Within HSE06 on r²SCAN+rVV10 geometries, Dy/F co-substituted TiO₂ (α-PbO₂ type, 16 f.u., 1 Dy replacing Ti and 1 F replacing O) (energetically preferred among sampled configurations, mechanically free, P1 structure) (remark: not checked against measurements; the α-PbO2-type cell's phonons weren't tested; 4f levels left out) is found to have a calculated E_gap of 4.33 eV.